{"formula": "a free-standing (-111) film of 5 cation layers cut from monoclinic (P21/c) HfO2", "case": "with 4 × (O replaced by NH) on each face per 44 Å² cell", "xc": "r2SCAN+rVV10", "remark": "not checked against measurements", "cation layer 1–2 spacing (surface layer = 1, avg. of both sides) [Å]": 3.118, "cation layer 2–3 spacing (surface layer = 1, avg. of both sides) [Å]": 3.149}
{"formula": "Na_Mo defect in a free-standing 2H-MoS2 monolayer", "xc": "rev-vdW-DF2", "remark": "such values missed their lab check", "(-1/-2) level relative to the valence band maximum [eV]": 1.91, "(-1/-2) level's depth below the conduction band minimum [eV]": -0.18, "CTL (-1/-2) w.r.t. vacuum [eV]": -4.25}
{"formula": "gaseous silicon tetrabromide (SiBr4)", "case": "Si atom (bonded to 4 Br), isolated molecule", "xc": "r2SCAN ΔSCF on r2SCAN+rVV10 geometries", "Si 2p3/2 BE (vs. E_vac, one-point calibration to experiment) [eV]": 109.65, "ΔBE(Si 2p3/2) vs. gas-phase SiH4 (reference Si bonded to 4 H) [eV]": 2.55, "initial-state term of ΔEB(Si 2p3/2) relative to Si attached to 4 H in SiH4 gas [eV]": 3.71, "Si 2p3/2 final-state shift (screening part only) vs. Si bonded to 4 H in SiH4(g) [eV]": -1.16}
{"formula": "Σ7 (321)[-111] symmetric tilt grain boundary in rock-salt MgO", "xc": "r2SCAN", "remark": "not checked against measurements", "work of separation into two free surfaces [J/m²]": 2.17}
{"formula": "InGaZnO4 (amorphous, quench rate = 270 K/ps)", "case": "O atom (bonded to 1 In, 2 Ga and 1 Zn at 1.85 to 2.34 Å), non-defective cell, melt-quench realization 5", "xc": "r2SCAN", "remark": "such values missed their lab check; a learned potential made the glass", "C_Q(¹⁷O) [MHz]": 3.62, "EFG tensor asymmetry": 0.43}
{"formula": "NH2(ads) → NH(ads) + H(ads) on Si-terminated TaSi2(10-12)", "xc": "rev-vdW-DF2", "remark": "the surface itself rearranges", "d(N–H) at the transition state for the bond being cleaved [Å]": 1.44, "abs(ν_imag) at the TS, rigid slab [cm⁻¹]": 1334, "net charge on the adsorbate at the saddle point (Bader partitioning) [e]": -1.10, "ΔZPE‡ (forward) [eV]": -0.20}
{"formula": "amorphous SiO2 network", "case": "reaction Si-O + CH3OH → Si-OCH3 + H-O of one molecule with one Si-O bond, at one 1.62 Å bond picked for a low product, with the attacked Si bonded to 4 O, and the leaving O to 2 Si at an angle of 143° to the bond, before the molecule comes", "xc": "r2SCAN+rVV10", "remark": "a learned potential made the glass", "Bader charge on the attacked Si atom [e]": 3.26, "Bader charge of the leaving oxygen [e]": -1.62}
{"formula": "rock-salt Al0.67Sc0.33N doped with 16.7 at.% Lu (cation basis)", "case": "σ = 0, single SQS configuration, Al24Sc16Lu8N48", "xc": "r2SCAN", "remark": "the same calculation in r2SCAN+rVV10 missed its lab check", "total energy difference with respect to the wurtzite phase [meV per formula unit]": 99.4}
{"formula": "wurtzite CoO(0001) with 5.7 bridging OH per nm² (a model of native cobalt oxide)", "case": "reaction HfCl4 → HfCl3* + Cl*, surface cell area 1.40 nm²", "xc": "optB88-vdW//r2SCAN+rVV10", "remark": "r2SCAN+rVV10 missed its lab check on barriers; this method nearly closes the oxide's gap", "ETS relative to the separated reactants [eV]": -2.56}
{"formula": "an isolated pair of neutral Lu and Ir atoms", "case": "lowest electronic state found, relative to the separate atoms", "xc": "scalar-relativistic r2SCAN", "remark": "not checked against measurements", "interatomic potential energy U(r) at r = 0.45 Å [eV]": 7246.8, "interatomic potential energy U(r) at r = 0.5 Å [eV]": 5092.5, "interatomic potential energy U(r) at r = 0.6 Å [eV]": 2577.1, "interatomic potential energy U(r) at r = 0.7 Å [eV]": 1387.9, "interatomic potential energy U(r) at r = 0.8 Å [eV]": 781.8, "interatomic potential energy U(r) at r = 0.9 Å [eV]": 451.2}
{"formula": "C", "sg": "Fd-3m", "case": "O on C's site, charge -2, atom: C with 1 O at 1.37 Å and 3 C at 1.51 to 1.59 Å, 1.4 Å from the defect", "xc": "PBEsol ΔSCF on r2SCAN geometries", "remark": "such values missed their lab check", "C 1s core-level binding energy shift from the defect-free crystal [eV]": -0.30}
{"formula": "OH⁻ formation from gaseous Sn(OH)2 by electron-induced ion-pair dissociation, leaving Sn(OH)⁺", "xc": "PBE0-D3(BJ)//ωB97X-D3(BJ)", "remark": "not checked against measurements", "thermochemical threshold Eth(0 K) [eV]": 9.15}
{"formula": "gaseous SnCl(NH2)", "case": "name: amidochlorotin", "xc": "ωB97X-D3(BJ)", "distance between Sn and Cl [Å]": 2.373, "distance between Sn and N [Å]": 1.998, "Cl–Sn–N angle [deg]": 93}
{"formula": "AlMe2Cl adsorbed on bare β-Mo2N(001)", "case": "intact molecule, surface coverage 0.69 nm^-2", "xc": "rev-vdW-DF2", "remark": "the surface is metastable, as it has a lower form", "length of the shortest adsorbate-to-surface Al-Mo bond [Å]": 2.71}
{"formula": "atomic Cl adsorbed on clean Ru(0001)", "case": "adsorbate density 0.99 nm^-2", "xc": "vdW-DF2", "length of the shortest adsorbate-to-surface Cl-Ru bond [Å]": 2.59}
{"formula": "α-Al2O3", "case": "Ir_Al, neutral defect, directionally averaged", "xc": "r2SCAN + T-matrix and Boltzmann transport", "remark": "this method missed its lab check", "critical defect concentration for a 10% drop in κL at 300 K [per cm³]": 1.4e+19, "critical defect concentration for a 50% drop in κL at 300 K [per cm³]": 2.4e+20}
{"formula": "the gas-phase dissociative electron attachment e⁻ + ZnMe(GeH3) → Zn(GeH3)⁻ + CH3", "xc": "PBE0-D3(BJ)//ωB97X-D3(BJ)", "remark": "not checked against measurements", "thermochemical threshold Eth(0 K) [eV]": 1.44}
{"formula": "the gas-phase reaction NiI2 + NH3 → NiI(NH2) + HI", "xc": "PBE0-D3(BJ)", "imaginary frequency of the transition state (absolute value) [cm⁻¹]": 357, "r‡(N···H), breaking [Å]": 1.986, "r‡(Ni···I), breaking [Å]": 2.821, "transition-state I-H bond length (bond being formed) [Å]": 1.662, "transition-state Ni-N bond length (bond being formed) [Å]": 1.815}
{"formula": "mono-H-terminated Si(100)-(2×1) (one H bonded to each dimer atom)", "case": "etch step (*Ge)2(*SiH)SiH + HCl(g) → (*Ge)2SiHCl + *SiH2 (HCl breaking the Si-Si dimer bond; Ge in place of two of the site's Si neighbours), 1.18 nm² supercell", "xc": "r2SCAN+rVV10", "remark": "not checked against measurements", "adsorption energy of the reactant in the initial state, negative when bound [eV]": -0.14, "reaction energy relative to the separated reactants [eV]": -0.97}
{"formula": "reaction MoO2Cl2(g) + 3 SiH4(g) → Mo(s) + SiCl2(g) + 2 SiO(g) + 6 H2(g)", "xc": "ωB97M(2) with measured sublimation enthalpies", "remark": "the same calculation in ωB97M-V missed its lab check", "heat of reaction at 298 K (ΔH) [eV]": 2.22}
{"formula": "gaseous SnMe2I2⁺", "case": "doublet, rearranged, cation of: diiododimethyltin", "xc": "ωB97X-D3(BJ)", "shortest tin–carbon distance [Å]": 2.102, "shortest tin–iodine distance [Å]": 2.702}
{"formula": "interstitial H near the interface in model 2 of a-SiO2 on a-InGaZnO4", "case": "distance to interface 1 = 0.1 Å, in a-InGaZnO4, CN(O) = 1 at q = +1, CN(In) = 1 and CN(Zn) = 1 at q = -1, EF - E_VBM(a-InGaZnO4) = 0, μ referenced to H2 molecules", "xc": "r2SCAN", "remark": "one site in one model; not checked against measurements", "E_f (q = +1) [eV]": -2.31, "E_f (q = -1) [eV]": 2.32}
{"formula": "bare Cu(111)", "case": "C atom (bonded to H and 2 C) of intact adsorbed acetylacetone (enol), coverage 1.14 per nm²", "xc": "PBEsol ΔSCF on r2SCAN+rVV10 geometries", "remark": "its lab check passed, but had no case like this", "binding energy of the C 1s photoemission line (zero at the Fermi level, calibrated using one measured line) [eV]": 284.34}
{"formula": "antipolar orthorhombic Pbca ZrO2 with a silicon cation fraction of 6.25%", "case": "coherent with the (001) plane of the polar phase at +1% biaxial strain, in its own most stable orientation, one SQS supercell (Zr30Si2O64)", "xc": "LDA", "remark": "not checked against measurements", "calculated VBM–CBM gap (counting any defect levels) [eV]": 3.5}
{"formula": "gas-phase reaction WF6 + SiH(OSiH3)3 → W(Si(OSiH3)3)F5 + HF", "case": "second reactant: a molecular model of a hydride; surface modeled: silica", "xc": "ωB97M-V//ωB97X-D3(BJ)", "remark": "not checked against measurements", "Δ‡H at 298 K (singlet PES, referenced to separated reactants) [kJ mol⁻¹]": 210.3}
{"formula": "clean Si0.5Ge0.5(001)-2×1", "case": "band of the antisymmetric deformation of GeH3 bonded to Si (2 modes per cell) at the reacting site after the step GeH4(g) → GeH3* + H* (at the two atoms of one dimer (bare Si and bare Si)), 2.5 nm² cell", "xc": "r2SCAN+rVV10", "remark": "not checked against measurements; this method's intensities are noisy on Si and Ge, and weak ones by twofold or more; the product may have lower forms", "absolute IR intensity A per cell (E-field perpendicular to the surface) [km/mol]": 2.5}
{"formula": "rock-salt LaTe", "sg": "Fm-3m", "xc": "PBEsol + Boltzmann transport with electron-phonon scattering", "remark": "the same calculation in r2SCAN missed its lab check; without dispersion, so weakly bound layers or chains may lie too far apart", "intrinsic (phonon-limited) resistivity ρ at 295 K [uOhm cm]": 22.8, "carrier mean free path of the electrons at 295 K, as the ρλ product over the electron-phonon resistivity [nm]": 5.99}
{"formula": "perovskite SrTiO3", "case": "(110) film clamped to the lattice of LaNiO3, space group Imm2, pseudocubic axes a ≤ b", "xc": "PBEsol", "remark": "not checked against measurements", "unit-cell edge length a [Å]": 3.879, "unit-cell edge length b [Å]": 3.879, "c-axis length [Å]": 3.796, "V/f.u. [Å3]": 57.06, "average cation–anion–cation bond angle between linked octahedra [deg]": 168.1, "maximum deviation from 90° of the angles between lattice vectors [deg]": 2.4}
{"formula": "reaction Al(CH3)3Cl* + TiCpCl2* → Ti(CH3)CpCl2* + Al(CH3)2Cl* on Al-terminated γ-TiAl(110)", "xc": "harmonic transition-state theory on rev-vdW-DF2", "remark": "this method missed its lab check on barriers; only an estimate, as no saddle converged", "log10 of the backward rate constant in site⁻¹ s⁻¹ at 300 °C and unit coverages": 2.3}
{"formula": "amorphous InZnO_x (In/Zn = 1/1)", "case": "H atom (of a hydroxyl; nearest O at 1.005 and 1.72 Å; its O has In at 2.09 Å (which has 5 O), Zn at 2.21 Å (5 O), In at 2.24 Å (6 O)) at interstitial H (charge +1; as a hydroxyl; nearest metals In at 2.5 Å, In at 2.7 Å, In at 2.7 Å, Zn at 2.8 Å and Zn at 2.9 Å)", "xc": "LAK on r2SCAN geometries", "remark": "such values missed their lab check, which had only other elements; a learned potential made the glass; includes a lasting rearrangement of the glass", "C_Q(²H) [MHz]": 0.183, "EFG tensor asymmetry": 0.13}
{"formula": "monoclinic O2Zr", "sg": "P21/c, No. 14", "case": "Mg_Zr", "xc": "r2SCAN", "dNN(Mg–O) at q = 0 [Å]": 2.05, "Mg dopant offset from the lattice site at q = 0 [Å]": 0.24}
{"formula": "aqueous oxidation of the Si-Si bond of SiH(OSiH3)2-SiH3 (a cluster model of silicon's native oxide) by HO2⁻", "case": "1 M etchant, +3 explicit H2O, multi-step oxidation", "xc": "ωB97M-V/SMD//B3LYP-D4", "remark": "this method missed its lab check", "gas-phase electronic contribution to ΔG‡ at 25 °C [kJ mol⁻¹]": 65.7, "continuum solvation correction ΔΔG_solv to the free-energy barrier at 25 °C [kJ mol⁻¹]": -21.2, "zero-point component ΔE_ZPE of the Gibbs activation energy at 25 °C [kJ mol⁻¹]": -8.0, "thermal enthalpy component of the free energy barrier at 25 °C [kJ mol⁻¹]": 2.2, "entropic contribution (−TΔS‡) to the Gibbs free energy of activation at 25 °C [kJ mol⁻¹]": -4.2}